Simulation summary

According to r²SCAN, the (101) surface of Hf4SiP [P4/mcc] (6.0 Å film) has a specific surface energy of 2.18 J/m2.

According to WC, a neutral Al-on-Au antisite in HfAuAl [F-43m] (48-atom cell) (remark: doubtful: the moment doesn't fit the electron count, so bands are partly filled on this k-mesh) has a computed widest gap in the density of states around E_F of 0.377 eV and a computed ε(lowest unoccupied) − ε(highest occupied) of 0.000 eV.

At the r²SCAN level, As1 Bi1 Zr2 [P6_3/mmc, No. 194] shows an average DOS within approximately ±0.4 eV of the Fermi level of 0.328 states/eV per atom.

At the GGA-PBEsol level, a neutral vacant Ru site in Ge2 Ru1 W1 [Fm-3m, No. 225] (simulation box of 32 atoms) shows an average DOS within approximately ±0.4 eV of the Fermi level of 0.975 states/eV per atom.

According to r²SCAN, the (10-11) surface of NaMnCl3 [R-3] (16.2 Å film) has a magnetic moment per atom of 1.00 μ_B/atom.

At the r²SCAN level, Sc2Ga4AlInO12 [C2] shows an avg. distance from Al to its 6 NNs of 1.966 Å and an avg. distance from In to its 6 NNs of 2.160 Å.

At the r²SCAN level, a neutral vacant Zn site (4-fold site) in Ag4 In1 Sr2 Zn3 [P-4m2, No. 115] (30-atom supercell, referenced to the pure elements) shows a defect formation enthalpy ΔH_f of 0.70 eV.

At the MS-B86bl level, Br at the vanadium position (site 1 of 3) in Ba5 O14 V5 [P-3m1, No. 164] (1 of 5 replaced) shows an average DOS within approximately ±0.4 eV of the Fermi level of 0.322 states/eV per atom, a near-E_F spin polarization of 58.60 %, a total spin moment m_s of the cell of 1 μB and a highest spin moment of any atom of 0.334 μB.

At the vdW-DF2 level, Zn substituting for Pd (next to 6 Ag, 4 Pd and 2 Sn) in Pd3Ag2Sn [P2/m] (1 in 12) shows an average DOS within approximately ±0.4 eV of the Fermi level of 0.357 states/eV per atom.

According to PET-OMat-S (machine-learned potential), Au1 Mo1 V2 [P4/nmm, No. 129] has a shear modulus (VRH average) of 51.00 GPa, an E_VRH of 139.6 GPa, an elastic modulus C11 of 281.1 GPa, an elastic modulus C12 of 131.1 GPa, an elastic modulus C13 of 136.8 GPa and an elastic modulus C33 of 230.6 GPa.

According to HSE, BaSr2CaMg4Co4Ga8 [I4/mmm] has a computed energy gap of 0.00 eV.

According to LDA, a (110) slab of Mg1 Rh2 W1 [P4/mmm, No. 123] (film thickness 4.0 Å) has a WF of 4.76 eV.